According to PBEsol, S substituting for F (3-fold site) in KCd2F5 in Immm (1 in 20) has a ΔE_sub of 4.73 eV.
According to HSE06, the (110) surface of Sr3Mg2 in P4/mmm (11.8 Å film) has an electron work function of 2.74 eV.
At the SevenNet-l3i5+D3(BJ) (machine-learned potential) level, a sheet of In3GaTe2Se2 shows an enthalpy of formation of -0.31 eV/atom.
According to r2SCAN, a neutral I vacancy (V_I) (4-fold site) in Na₂YAgI₆ in #146 (30-site supercell) has a total magnetic moment per cell of 1 μ_B and a maximum local spin moment of 0.268 μ_B.